DFT results

pyridine (C5H5N) on the clean (110) surface of niobium, adsorbed without dissociation, 0.81/nm²; vdW-DF2; shortest interfacial N-Nb bond, adsorbate N to substrate Nb 2.12 angstrom